Simulation summary

MS2 gives a sheet of WSSe (space group R3m) (4 layers) (remark: doubtful) an electron affinity (EA) of 5.77 eV.

optB88-vdW predicts that an isolated sheet of HfSSe (space group P2/m, #10) (3 layers) has an electron affinity (EA) of 5.42 eV.

PBEsol predicts that a (110) slab of B3 titanium carbide (11.7 Å film) has an electron affinity (EA) of 3.44 eV.

LDA gives a (010) slab of SiSn (space group Amm2, #38) (12.7 Å film, hydrogen-capped) an electron affinity (EA) of 3.65 eV.